Computed values

| Formula | Space group | System | Theory | Remark | Result |
|---|---|---|---|---|---|
| orthorhombic Hf$_2$FePdCu$_2$Al$_2$ | Pmm2, orthorhombic | neutral vacant hafnium site (VHf), 32-atom supercell, referenced to the pure elements | MACE-MPA-0 (machine-learned potential) | - | energy of formation 0.96 eV |
| trigonal Li$_2$MgNi$_3$H$_9$ | P$\bar{3}$m1, trigonal | - | mBEEF | - | calculated band-gap energy 0.00 eV |
| rhombohedral PtPd$_2$Ni$_4$ | R3m, rhombohedral | - | MACE-MPA-0 (machine-learned potential) | - | heat of formation 0.04 eV atom⁻¹ |
| kesterite Cu2ZnGeS4 | I-4 | Ru substituting for Zn, 1 in 4 | HSE | doubtful: it includes the strain energy of another functional's geometry | substitution energy 2.64 eV |